DFT results

Crystal; System; Theory; Remark; Result
parallel-stacked CdI2-type ZnBr2-on-ZrSe2 bilayer, AbC AbC; stacking sequence read from the bottom up, capital letters denote anions, lattice-matched by strain; r²SCAN+rVV10; not checked against measurements; "vdW gap d_vdW (atomic plane to atomic plane) 3.187 Å; electrostatic potential step Δφ across the slab (vacuum above minus below) 102.6 mV; LB mode frequency (rigid-layer approximation) 29.8 cm^-1; 2D electron density lost by the bottom layer to the top layer -2.46 ×10¹² cm⁻²"
bilayer of α-In2Se3-type Ga2Te3 (fourfold side up) on α-In2Se3-type Ga2Te3 (fourfold side down) in AbBcA BcAaB stacking; anion positions in capital letters, lowest atomic plane first; rev-vdW-DF2; "not checked against measurements; rough, as the gap is nearly or fully closed; a layer's own planes slip at some shifts, so it may keep its form only by symmetry; sensitive to the choice of valence shells"; vdW gap d_vdW (atomic plane to atomic plane) 2.994 Å
a bilayer of α-In2Se3-type Al2Te3 (fourfold side down) on α-In2Se3-type Al2Te3 (fourfold side up) in AcBbA BcCaB stacking; sites lettered from the bottom, anions in capitals; optB86b-vdW; "not checked against measurements; sensitive to the choice of valence shells"; vdW gap d_vdW (atomic plane to atomic plane) 3.480 Å
R-type MoSi2N4 bilayer with AbBcBbA BcCaCcB stacking; at 4 GPa vertical pressure, sites listed from the bottom up, capitals for anions; LDA; not checked against measurements; "vdW gap d_vdW (atomic plane to atomic plane) 2.687 Å; electrostatic potential step Δφ across the slab (vacuum above minus below) 278.0 mV; interlayer shear mode (SM) frequency for rigid layers 26.3 cm^-1; LB mode frequency (rigid-layer approximation) 49.5 cm^-1; average electrostatic potential at the top-layer atoms relative to the bottom-layer atoms 270.9 mV"
1L-HfS2 on polar 1L-CuBiP2S6; √3×√3 on 1×1, 30° twist, polar layer lattice-matched by strain, its polarization P directed toward HfS2, contact at its Cu-side surface; rev-vdW-DF2; not checked against measurements; "vdW gap d_vdW (atomic plane to atomic plane) 3.030 Å; change in electrostatic potential from the vacuum below to the vacuum above 0.268 V"
a bilayer of BiTeI (Te-Bi-I from the bottom) on BiTeI (I-Bi-Te from the bottom) in AcB CbA stacking; sites lettered from the bottom, anions in capitals; r²SCAN+rVV10; not checked against measurements; "vdW gap d_vdW (atomic plane to atomic plane) 3.337 Å; interlayer shear mode (SM) frequency for rigid layers 10.3 cm^-1; LB mode frequency (rigid-layer approximation) 21.4 cm^-1"
bilayer of BiTeCl (Cl-Bi-Te from the bottom) on BiTeCl (Te-Bi-Cl from the bottom) in AbC AbC stacking; anion positions in capital letters, lowest atomic plane first; r²SCAN+rVV10; not checked against measurements; "vdW gap d_vdW (atomic plane to atomic plane) 2.719 Å; interlayer shear mode (SM) frequency for rigid layers 14.0 cm^-1; LB mode frequency (rigid-layer approximation) 22.4 cm^-1"
an antiparallel bilayer of GaSe-type InTe in AbbA BaaB stacking; sites lettered from the bottom, anions in capitals; r²SCAN+rVV10; -; "vdW gap d_vdW (atomic plane to atomic plane) 3.428 Å; interlayer shear mode (SM) frequency for rigid layers 10.9 cm^-1; LB mode frequency (rigid-layer approximation) 20.1 cm^-1"
a parallel bilayer of CdI2-type ZnBr2 on PtSe2 in AbC AbC stacking; sites lettered from the bottom, anions in capitals, strained to a common lattice; r²SCAN+rVV10; not checked against measurements; "vdW gap d_vdW (atomic plane to atomic plane) 3.229 Å; electrostatic potential step Δφ across the slab (vacuum above minus below) 211.8 mV; interlayer shear mode (SM) frequency for rigid layers 13.4 cm^-1; LB mode frequency (rigid-layer approximation) 25.0 cm^-1; 2D electron density lost by the bottom layer to the top layer -5.52 ×10¹² cm⁻²"
2-QL In2S3 film (α-In2Se3 prototype) with AcBbA–BcCaB stacking and a tetrahedral–tetrahedral interface; anion sites in capitals, lowest plane first, at a biaxial strain of +4%; rev-vdW-DF2; not checked against measurements; "vdW gap d_vdW (atomic plane to atomic plane) 2.864 Å; electrostatic potential step Δφ across the slab (vacuum above minus below) 58.4 mV; interlayer shear mode (SM) frequency for rigid layers 17.1 cm^-1; LB mode frequency (rigid-layer approximation) 26.1 cm^-1; average electrostatic potential at the top-layer atoms relative to the bottom-layer atoms 57.5 mV"
a bilayer of ZrSSe (S-Zr-Se from the bottom) on SnSe2 in AbC AbC stacking; sites lettered from the bottom, anions in capitals, strained to a common lattice; rev-vdW-DF2; "not checked against measurements; sensitive to the choice of valence shells"; vdW gap d_vdW (atomic plane to atomic plane) 2.994 Å
a parallel bilayer of GaSe in AbbA BccB stacking; under a vertical pressure of 2 GPa, sites lettered from the bottom, anions in capitals; rev-vdW-DF2; "not checked against measurements; sensitive to the choice of valence shells"; vdW gap d_vdW (atomic plane to atomic plane) 2.918 Å
heterobilayer of HfSSe over HfS2, stacked AbC AcB, with atomic planes Se, Hf, S from the bottom up in the upper layer; stacking sequence read from the bottom up, capital letters denote anions, lattice-matched by strain; rev-vdW-DF2; "not checked against measurements; sensitive to the choice of valence shells"; vdW gap d_vdW (atomic plane to atomic plane) 3.069 Å
antiparallel GaSe-type AlSe/PtSe2 heterobilayer (AlSe on top) in AbC/AccA stacking; stacking sequence read from the bottom up, capital letters denote anions, lattice-matched by strain; rev-vdW-DF2; "not checked against measurements; sensitive to the choice of valence shells"; vdW gap d_vdW (atomic plane to atomic plane) 3.091 Å
R-type WSi2N4 bilayer with AbBcBbA BcCaCcB stacking; anion sites in capitals, lowest plane first, at a biaxial strain of +2%; rev-vdW-DF2; not checked against measurements; "vdW gap d_vdW (atomic plane to atomic plane) 2.986 Å; electrostatic potential step Δφ across the slab (vacuum above minus below) 175.5 mV; interlayer shear mode (SM) frequency for rigid layers 16.0 cm^-1; LB mode frequency (rigid-layer approximation) 27.5 cm^-1; average electrostatic potential at the top-layer atoms relative to the bottom-layer atoms 171.3 mV"
antiparallel bilayer of GaSe-type AlTe in AbbA BaaB stacking; anion positions in capital letters, lowest atomic plane first; optB86b-vdW; "not checked against measurements; sensitive to the choice of valence shells"; vdW gap d_vdW (atomic plane to atomic plane) 3.510 Å